{"compound": "Pd8AuZn2", "space_group": "C2/m", "method": "r2SCAN meta-GGA", "volume [Å³ per atom]": 15}
{"compound": "Fe2P-type Pt₂Ge", "space_group": "P6̄2m, no. 189", "method": "WC", "theoretical band gap [eV]": 0.0}
{"compound": "SrSn2Ge2", "system": "(11-20) film, about 10 Å thick (on the ordered crystal's own axes)", "method": "r2SCAN meta-GGA", "work function [eV]": 3.9}
{"compound": "triclinic Mg₃Cd₃Se₄Te₂", "space_group": "P1, no. 1", "system": "neutral tellurium-site vacancy (V_Te) (next to 2 Cd and 2 Mg), supercell size: 24 atoms, reference: pure elements", "method": "PET-OMat-S (machine-learned potential)", "defect formation energy [eV]": 2.3}
{"compound": "cubic Ti-Pd-Zn-Al compound TiPdZnAl", "space_group": "F4̄3m, no. 216", "system": "(110) surface plane, 6.5 Å thin film", "method": "r2SCAN meta-GGA", "surface energy [J/m²]": 1.5}
{"compound": "rock-salt scandium monoselenide", "system": "rhenium-for-scandium substitution (Re_Sc), 1/16 substitution", "method": "DFT (PBEsol)", "density of states within about 0.4 eV of the Fermi level [states/eV per atom]": 0.558}
{"compound": "alpha-NaFeO2-type KCeS₂", "system": "lanthanum-for-cerium substitution (La_Ce), 1/7 substitution", "method": "HSE06 hybrid DFT", "remark": "doubtful", "theoretical widest gap near the Fermi level [eV]": 2.691}
{"compound": "trigonal BaSrS₂O₈", "space_group": "P3̄m1, no. 164", "method": "EV93", "mean electronic relative permittivity": 2.384, "long-wavelength refractive index (mean over directions)": 1.544}
{"compound": "cubic Ca-Rh-Pd compound Ca₂RhPd", "space_group": "Fm3̄m, no. 225", "system": "neutral calcium-site vacancy (V_Ca), supercell size: 32 atoms, reference: pure elements", "method": "r2SCAN meta-GGA", "remark": "doubtful", "defect formation energy [eV]": 3.3}
{"compound": "Zn3SSeTe", "space_group": "Pm", "system": "Sb substituting for Te (site 1 of 2), 1 in 4", "method": "PBEsol+D3(BJ)", "theoretical widest gap near the Fermi level [eV]": 0.485, "theoretical gap between filled and empty levels [eV]": 0.000}
{"compound": "tetragonal tantalum nickel arsenide (TaNi₇As₂)", "space_group": "I4/mmm, no. 139", "system": "(100) surface plane, 5.5 Å thin film", "method": "r2SCAN meta-GGA", "density of states within about 0.2 eV of the Fermi level [states/eV per atom]": 0.761}
{"compound": "rhombohedral GeSi₆C", "space_group": "R3m, no. 160", "system": "(112̄0) surface plane, 9.2 Å thin film", "method": "r2SCAN+SOC", "surface energy [J/m²]": 1.4}